Simulation summary

[r2SCAN+rVV10] Mg2Be6Te3Se5 [P1]: ΔE_f = -0.85 eV per atom
[r2SCAN+rVV10] monoclinic CdF2·H2O [P21]: ΔE_f = -1.76 eV per atom
[r2SCAN+D4] trigonal Y4As2Se3 [P-3m1]: ΔE_f = -1.93 eV per atom
[r2SCAN+rVV10] cubic GaAl4S8 [F-43m]: ΔE_f = -1.06 eV per atom
[optB86b-vdW] trigonal InAsS [P3m1]: ΔE_f = -0.33 eV per atom
[r2SCAN+rVV10] tetragonal KNaMgSnSe4 [I-4]: ΔE_f = -1.11 eV per atom
[r2SCAN+rVV10] hexagonal LiSnN [P63mc]: ΔE_f = -0.30 eV per atom
[HSE06] monoclinic HfTi2O6 [C2/c]: ΔE_f = -3.33 eV per atom
[r2SCAN+rVV10] Sc5Te4Se4 [C2/m]: ΔE_f = -1.58 eV per atom
[r2SCAN+rVV10] rhombohedral Y2Zr2O6ClF [R-3m]: ΔE_f = -3.77 eV per atom
[PBEsol] tetragonal K4LiIrSn9 [I4mm]: ΔE_f = -0.24 eV per atom
[r2SCAN+rVV10] trigonal AlGe3Te5 [P3m1], without spin polarization: ΔE_f = -0.17 eV per atom
[r2SCAN] trigonal NiZr7Te14 [P3]: ΔE_f = -1.02 eV per atom
[r2SCANh] triclinic Y16CuGa15O48 [P-1]: ΔE_f = -2.98 eV per atom
[r2SCAN+rVV10] rhombohedral Ga7Se10 [R32]: ΔE_f = -0.69 eV per atom
[PBEsol] tetragonal Pd2Al5 [I4/mmm]: ΔE_f = -0.49 eV per atom